First-principles data

Task: estimate the rev-vdW-DF2 result for HCOOH* → CHOH* + O* on Rh(100) (remark: not checked against measurements).
Answer: ΔrE for separately adsorbed species -0.01 eV

Q: What does optB88-vdW//rev-vdW-DF2 give for the reaction Ir(C2H4)2* → Ir(C2H4)* + C2H4* on Ir(100) (remark: this method puts whole depositions too far uphill; a bond is so stretched that an adsorbate may be little more than its pieces)?
A: The ΔrE for separately adsorbed species is -0.28 eV.

Q: What does r²SCAN+rVV10//rev-vdW-DF2 give for the reaction SiI2N(C(CH3)(NCH(CH3)2))(CH(CH3)2)* → iPr-amd* + SiI2* on Ni/Si-terminated NiSi(010) (axes b < a < c) (iPr-amd: N,N'-diisopropylacetamidinate) (remark: not checked against measurements)?
A: The ΔrE for separately adsorbed species is -1.34 eV.

Q: What does RPBE//rev-vdW-DF2 give for SiH₃CH₃* dissociation to SiH₂CH₃* + H* over I-precovered (5.9 nm⁻²), Si-terminated C54-TiSi₂(111) (cell cross-section 1.36 nm^2) (remark: not checked against measurements; the surface itself rearranges; the layer has a lower arrangement that the search missed)?
A: The ΔrE for separately adsorbed species is 0.76 eV.

Task: estimate the rev-vdW-DF2 result for the reaction AlH* → Al* + H* on Al-terminated D023-ZrAl3(110) (remark: this method puts whole depositions too far uphill).
Answer: ΔrE for separately adsorbed species -0.21 eV

Task: estimate the rev-vdW-DF2 result for SiIOC(CH₃)(CHC(CH₃)(O))(ads) → SiOC(CH₃)(CHC(CH₃)(O))(ads) + I(ads) on CoSi₂(110) (Co/Si-terminated) (remark: not checked against measurements).
Answer: ΔrE for separately adsorbed species 0.10 eV

Q: What does RPBE//rev-vdW-DF2 give for Ta(HI)NI₃* dissociation into TaNI₃* + HI* on the nitrogen-terminated (101̄1) surface of ε-TaN (remark: this method puts whole depositions too far uphill)?
A: The ΔrE for separately adsorbed species is -1.16 eV.

Q: What does HSE06-D3(BJ)//r²SCAN+rVV10 give for the etch step F(g) → F (on the site's own Sn), with none of the surface's bonds parted (the first reaction of F• near the Sn-Si back bond of (*Si)2SnF2; once the site has reacted with 1 F2; Sn in place of the reacting Si atom) on Si(100)-(2×1):F with one F on each dimer atom (1.18 nm^2 surface supercell) (remark: not checked against measurements; its electronic state is in doubt)?
A: The product energy with respect to the separated reactants is -2.70 eV.

Q: What does rev-vdW-DF2 give for the reaction AlF* → Al* + F* on Al-terminated NiAl(100) (remark: this method puts whole depositions too far uphill)?
A: The ΔrE for separately adsorbed species is -0.28 eV.

Task: estimate the r²SCAN+rVV10//rev-vdW-DF2 result for the reaction SiOC(CH3)(CHC(CH3)(O))* → acac* + Si* on Sc/Si-terminated ScSi(010) (axes c < a < b) (acac: acetylacetonate) (remark: not checked against measurements).
Answer: ΔrE for separately adsorbed species -1.03 eV

Q: What does r²SCAN+rVV10//rev-vdW-DF2 give for CH₃CH₂CH₃* → CH₃CH₂CH₂* + H* on Al/Cu-terminated η2-CuAl(001) (axes b < c < a) (remark: not checked against measurements)?
A: The ΔrE for separately adsorbed species is 0.03 eV.

Task: estimate the RPBE//r²SCAN+rVV10 result for the etch step (*NH)2(*O)Si(OH) + HF(g) + HF(g) → (*NH)(*O)SiF(OH) + *NH2 + HF(g) (HF breaking the Si-N back bond, with a second HF as the proton's relay) on amorphous Si₂N₂O surface bearing 1.7 NH₂ groups, 3.4 OH groups and 3.4 NH groups per square nanometer (at the Si atom initially bonded to two O (1.62, 1.66 Å) and two N (1.70, 1.73 Å), 1.73 Å bond cleaved, 1.18 nm² surface cell) (remark: not checked against measurements; its edge-sharing tetrahedra may be unusually reactive; one patch of a glass that a learned potential made; one site of one small amorphous model; the surface is metastable, as it has a lower form).
Answer: reaction energy from separated reactants to separated products -0.55 eV, reaction energy ΔEr (free reactants to adsorbed products, desorption excluded) -0.84 eV and E_des of the gaseous product 0.29 eV

Task: estimate the RPBE//rev-vdW-DF2 result for breakdown of CH₃OH* into CH₃* and OH* on an Mo(110) surface carrying a preadsorbed O layer of 8.0 atoms per nm² (cell cross-section 1.12 nm^2) (remark: not checked against measurements).
Answer: ΔrE for separately adsorbed species -0.88 eV

Task: estimate the rev-vdW-DF2 result for the reaction Hf(CH3O)(MeCp)2(CH3)* + H* → Hf(CH3O)(MeCp)2* + CH4* on Hf/N-terminated HfN(100) (remark: this method puts whole depositions too far uphill).
Answer: ΔrE for separately adsorbed species 0.02 eV

Q: What does RPBE//rev-vdW-DF2 give for the reaction SiClI* → SiCl* + I* on Si/Ti-terminated Ti5Si3(0001) (remark: not checked against measurements; the program warned about an electronic state)?
A: The ΔrE for separately adsorbed species is -0.71 eV.

Q: What does r²SCAN+rVV10//rev-vdW-DF2 give for the reaction Al(N(CH3)2)2Cl* → Al(N(CH3)2)Cl* + N(CH3)2* on Al/Cu-terminated θ-CuAl2(101) (remark: this method puts whole depositions too far uphill)?
A: The ΔrE for separately adsorbed species is 0.04 eV.

Q: What does r²SCAN+rVV10 give for the ligand transfer Cl* + Sn(acac)2 → acac* + SnCl(acac), which hands acac to a top Cu atom (originally bonded to 4 Cl) on CuCl₂(001) surface (1.67 nm^2 surface supercell) (remark: not checked against measurements; a lower magnetic state may exist; its electronic state is in doubt; the product has a lower form)?
A: The reaction energy from the separated reactants to the separated products is 2.30 eV.

Q: What does RPBE//rev-vdW-DF2 give for MeCp–SiH₂ bond breaking, cyclo[C(CH₃)(SiH₂)CHCHCHCH]* → (MeCp)* + SiH₂*, on Si-terminated HfSi (210) (lattice parameters b < c < a) (remark: not checked against measurements)?
A: The ΔrE for separately adsorbed species is -1.07 eV.

Task: estimate the rev-vdW-DF2//r²SCAN+rVV10 result for the etch step HCl(g) → Cl (on 1 Cu) + H (on 1 O), with the surface's Cu-Cu formed, and Cu-Cu parted (HCl splitting its H-Cl bond, starting over Cu and O) on uncovered Cu₂O (111) crystal face (supercell cross-section 1.24 nm²) (remark: not checked against measurements; the surface is metastable, as it has a lower form).
Answer: energy of reaction (infinitely separated reactants to product) -1.62 eV

Q: What does rev-vdW-DF2//r²SCAN+rVV10 give for the etch step *PH2 + *PH → *P + PH3(g) (PH3 forming from PH2 and a neighbouring PH; once the site has reacted with 3 HBr) on uncovered GaP (110) crystal face (supercell cross-section 1.25 nm²) (remark: not checked against measurements; other bonds change too; the initial surface may have a lower form)?
A: The reaction energy (to the separated products, at the best site found) is 0.62 eV.

Task: estimate the RPBE//rev-vdW-DF2 result for *CH₂CHNH₂ → *CHCHNH₂ + *H on Ni₂Al₃(101̄1) (Al-terminated) (remark: not checked against measurements).
Answer: ΔrE for separately adsorbed species 0.31 eV

Task: estimate the optB88-vdW//rev-vdW-DF2 result for the reaction CpH* → (Cp)* + H* on Pt(111) (remark: not checked against measurements).
Answer: ΔrE for separately adsorbed species -0.06 eV

Task: estimate the optB88-vdW//rev-vdW-DF2 result for SiH₂Cl₂* → SiHCl₂* + H* on the Ni-terminated (100) surface of δ-Ni₂Si (b < a < c setting) with 2.9 PF₃/nm² preadsorbed (cell cross-section 1.05 nm^2) (remark: not checked against measurements; the layer rearranges into a higher form than its reference, and a lower one may exist; it may split as it lands).
Answer: ΔrE for separately adsorbed species -0.29 eV

Q: What does RPBE//r²SCAN+rVV10 give for the etch step *Co + *F → CoF(g) (the Co is an adatom, and takes F from the terrace) on Co(0001) with 1.2 F/nm² on the terrace (0.84 nm^2 surface supercell) (remark: not checked against measurements; the open-shell product is less sure)?
A: The overall reaction energy to the desorbed products is 2.62 eV and the energy change on desorption of the gaseous product is 2.77 eV.

Q: What does HSE06-D3(BJ)//r²SCAN+rVV10 give for the reaction O-H* + O-Ta(NMe2)4* → (O)2Ta(NMe2)3* + HNMe2 (later ligand exchange; following O-H* + Ta(NMe2)5 → O-Ta(NMe2)4* + HNMe2; the grafted Ta is bonded to one O of the surface) on amorphous SiO2 with 4.1 OH per nm² (1.45 nm² cell) (remark: not checked against measurements; one patch of a glass that a learned potential made)?
A: The reaction energy ΔEr to the isolated products is 0.12 eV, the reaction energy to the separated products at the best site found is -0.04 eV, the ΔE(ads. products), pre-desorption reaction energy is -0.69 eV and the ΔE_des of the gaseous product is 0.80 eV.

Task: estimate the RPBE//rev-vdW-DF2 result for the dissociation of adsorbed CH₃C into adsorbed CH₂C and H on the Al/Ru-terminated RuAl(110) surface (remark: not checked against measurements).
Answer: ΔrE for separately adsorbed species 0.24 eV